First-principles data

r²SCAN run on CaLaNSe in R3m finished: maximum thickness-extensional electromechanical coupling k_t² = 7.9 %, highest longitudinal piezoelectric charge constant = 27.8 pC/N, maximum longitudinal piezoelectric constant e33 = 1.44 C m⁻², maximum effective transverse piezoelectric coefficient e31,f = 1.51 C m⁻², maximum longitudinal piezoelectric voltage coefficient = 102.4 mV m/N, max. harvester FoM e31,f²/ε = 9.6 GPa
r²SCAN+rVV10 run on Rb6HgS4 in P63mc finished: maximum thickness-extensional electromechanical coupling k_t² = 7.7 %, highest longitudinal piezoelectric charge constant = 29.1 pC/N, maximum longitudinal piezoelectric constant e33 = 0.39 C m⁻², maximum effective transverse piezoelectric coefficient e31,f = 0.40 C m⁻², maximum longitudinal piezoelectric voltage coefficient = 350.1 mV m/N, max. harvester FoM e31,f²/ε = 2.2 GPa
r²SCAN run on Na2Sr2Ti4VSi2O16(PO4) in Pc finished: maximum thickness-extensional electromechanical coupling k_t² = 4.9 %, highest longitudinal piezoelectric charge constant = 8.2 pC/N, maximum longitudinal piezoelectric constant e33 = 1.19 C m⁻², maximum effective transverse piezoelectric coefficient e31,f = 0.28 C m⁻², maximum longitudinal piezoelectric voltage coefficient = 47.7 mV m/N, max. harvester FoM e31,f²/ε = 0.5 GPa
r²SCAN run on Na6As2S7 in R3 finished: maximum thickness-extensional electromechanical coupling k_t² = 4.1 %, highest longitudinal piezoelectric charge constant = 15.5 pC/N, maximum longitudinal piezoelectric constant e33 = 0.38 C m⁻², maximum effective transverse piezoelectric coefficient e31,f = 0.38 C m⁻², maximum longitudinal piezoelectric voltage coefficient = 170.7 mV m/N, max. harvester FoM e31,f²/ε = 1.7 GPa
r²SCAN+rVV10 run on β-GaO(OH) finished: maximum thickness-extensional electromechanical coupling k_t² = 9.5 %, highest longitudinal piezoelectric charge constant = 6.5 pC/N, maximum longitudinal piezoelectric constant e33 = 1.85 C m⁻², maximum longitudinal piezoelectric voltage coefficient = 53.4 mV m/N, dh = 7.1 pC/N, highest piezoelectric charge constant in shear = 8.2 pC/N
r²SCAN run on NaBaRhH6 in F-43m finished: maximum thickness-extensional electromechanical coupling k_t² = 7.1 %, highest longitudinal piezoelectric charge constant = 22.9 pC/N, maximum longitudinal piezoelectric constant e33 = 0.58 C m⁻², maximum longitudinal piezoelectric voltage coefficient = 219.0 mV m/N, dh = 0.0 pC/N, highest piezoelectric charge constant in shear = 39.6 pC/N
r²SCAN run on BaMgF4 in Cmc21 finished: maximum thickness-extensional electromechanical coupling k_t² = 5.5 %, highest longitudinal piezoelectric charge constant = 9.0 pC/N, maximum longitudinal piezoelectric constant e33 = 0.66 C m⁻², maximum effective transverse piezoelectric coefficient e31,f = 0.82 C m⁻², maximum longitudinal piezoelectric voltage coefficient = 113.1 mV m/N, max. harvester FoM e31,f²/ε = 5.7 GPa
r²SCAN run on RbNbB2O6 in Pmn21 finished: maximum thickness-extensional electromechanical coupling k_t² = 0.7 %, highest longitudinal piezoelectric charge constant = 2.0 pC/N, maximum longitudinal piezoelectric constant e33 = 0.30 C m⁻², maximum effective transverse piezoelectric coefficient e31,f = 0.58 C m⁻², maximum longitudinal piezoelectric voltage coefficient = 21.0 mV m/N, max. harvester FoM e31,f²/ε = 3.6 GPa
r²SCAN+rVV10 run on Li2ZnCl4 in I-42m finished: maximum thickness-extensional electromechanical coupling k_t² = 3.9 %, highest longitudinal piezoelectric charge constant = 10.2 pC/N, maximum longitudinal piezoelectric constant e33 = 0.23 C m⁻², maximum effective transverse piezoelectric coefficient e31,f = 0.23 C m⁻², maximum longitudinal piezoelectric voltage coefficient = 236.0 mV m/N, max. harvester FoM e31,f²/ε = 1.2 GPa
r²SCAN run on chalcopyrite BeCN2 in I-42d finished: maximum thickness-extensional electromechanical coupling k_t² = 0.3 %, highest longitudinal piezoelectric charge constant = 0.5 pC/N, maximum longitudinal piezoelectric constant e33 = 0.41 C m⁻², maximum longitudinal piezoelectric voltage coefficient = 8.3 mV m/N, dh = 0.0 pC/N, highest piezoelectric charge constant in shear = 1.2 pC/N
r²SCAN+rVV10 run on ZnGa2ZrN4 in R3m finished: maximum thickness-extensional electromechanical coupling k_t² = 1.3 %, highest longitudinal piezoelectric charge constant = 4.1 pC/N, maximum longitudinal piezoelectric constant e33 = 1.07 C m⁻², maximum longitudinal piezoelectric voltage coefficient = 18.1 mV m/N, dh = 0.7 pC/N, highest piezoelectric charge constant in shear = 8.0 pC/N
r²SCAN+rVV10 run on RbGeBr3 in Pna21 finished: maximum thickness-extensional electromechanical coupling k_t² = 4.8 %, highest longitudinal piezoelectric charge constant = 12.9 pC/N, maximum longitudinal piezoelectric constant e33 = 0.36 C m⁻², maximum effective transverse piezoelectric coefficient e31,f = 0.08 C m⁻², maximum longitudinal piezoelectric voltage coefficient = 151.9 mV m/N, max. harvester FoM e31,f²/ε = 0.1 GPa